Computed values

| Compound | Symmetry | Functional | Theoretical density [g/cm^3] |
|---|---|---|---|
| Sr2Au3Sn4Bi | P-4m2 | r2SCAN | 8.86 |